Computed values

Crystal, Space group, Functional, Result
NdIrPt2Be2, No. 65, "r²SCAN+rVV10, from the Fermi surface", mean plasma energy ħω_p 5.49 eV
Hf2NbSb, No. 82, "r²SCAN, from the Fermi surface", mean plasma energy ħω_p 1.72 eV
SrMgGa, No. 129, "r²SCAN, from the Fermi surface", mean plasma energy ħω_p 3.87 eV
PdPt2In2Sn, No. 65, "r²SCAN+rVV10, from the Fermi surface", mean plasma energy ħω_p 5.50 eV
Nb3AsTeI5, No. 6, "a sum over the Fermi surface (r²SCAN on LDA's structure, without spin-orbit coupling)", "mean plasma energy ħω_p 1.00 eV; minimum directional plasma frequency 0.40 eV; largest plasma energy ħω_p along any direction 1.61 eV; RMS Fermi velocity v_F,rms 1.76 10⁵ m/s; ρλ figure of merit 114.5 10⁻¹⁶ Ω m²; ρλ figure of merit along the optimum axis 55.6 10⁻¹⁶ Ω m²"
Ca2InN, No. 63, "r²SCAN+rVV10, from the Fermi surface", mean plasma energy ħω_p 2.80 eV
Ra2Pt2I, No. 194, "r²SCAN+rVV10, from the Fermi surface", mean plasma energy ħω_p 2.40 eV
ReBe12, I4/mmm, "r²SCAN, from the Fermi surface", mean plasma energy ħω_p 4.57 eV
Li5Al6H4, No. 166, "r²SCAN+rVV10, from the Fermi surface", mean plasma energy ħω_p 5.67 eV
ZnGa6Al, Pm, "r²SCAN+rVV10, from the Fermi surface", mean plasma energy ħω_p 5.01 eV
NaMo6S8, R-3, "PBEsol, from the Fermi surface", mean plasma energy ħω_p 1.85 eV
HfRuSi, No. 189, "r²SCAN+rVV10, from the Fermi surface", mean plasma energy ħω_p 4.17 eV
Ti4AlSi7, No. 119, "r²SCAN, from the Fermi surface", mean plasma energy ħω_p 2.52 eV
Ca3Hg4Po, No. 160, "r²SCAN, from the Fermi surface", mean plasma energy ħω_p 3.09 eV
TaNi2TeSe, No. 62, "r²SCAN+rVV10, from the Fermi surface", mean plasma energy ħω_p 2.81 eV
Nb4NiGa, No. 124, "r²SCAN, from the Fermi surface", mean plasma energy ħω_p 2.44 eV
MnCuAs2, No. 164, "r²SCAN, from the Fermi surface", mean plasma energy ħω_p 4.80 eV
Ba3Pd2ZnP3, No. 189, "r²SCAN, from the Fermi surface", mean plasma energy ħω_p 2.96 eV
Y2Zn3Si, No. 191, "r²SCAN+rVV10, from the Fermi surface", mean plasma energy ħω_p 4.30 eV
YSc3Ge4, Pmm2, "r²SCAN, from the Fermi surface", mean plasma energy ħω_p 3.87 eV
TaRh2B2, P31, "r²SCAN, from the Fermi surface", mean plasma energy ħω_p 1.74 eV
4Hb-TaS2, P63/mmc, "r²SCAN, from the Fermi surface", mean plasma energy ħω_p 3.53 eV
Ba3CrN3, No. 176, "PBE, from the Fermi surface", mean plasma energy ħω_p 1.20 eV
Y3Os2Ge3, No. 63, "r²SCAN, from the Fermi surface", mean plasma energy ħω_p 2.09 eV
TaNb2Te4, No. 11, "r²SCAN+rVV10, from the Fermi surface", mean plasma energy ħω_p 1.74 eV
Ac3ZrBi2Sb3, No. 193, "r²SCAN+rVV10, from the Fermi surface", mean plasma energy ħω_p 3.05 eV
Y4ZrGe3, P-31m, "PBE, from the Fermi surface", mean plasma energy ħω_p 1.96 eV
HfTaTe, No. 129, "r²SCAN, from the Fermi surface", mean plasma energy ħω_p 3.04 eV
NbNi3, No. 59, "r²SCAN, from the Fermi surface", mean plasma energy ħω_p 3.45 eV
Cs4Ni6Sb3As3, No. 187, "r²SCAN+rVV10, from the Fermi surface", mean plasma energy ħω_p 2.40 eV
Hf2In3CCl2, No. 164, "r²SCAN+rVV10, from the Fermi surface", mean plasma energy ħω_p 4.92 eV
Fe3Rh2Sn, No. 164, "r²SCAN+rVV10, from the Fermi surface", mean plasma energy ħω_p 4.81 eV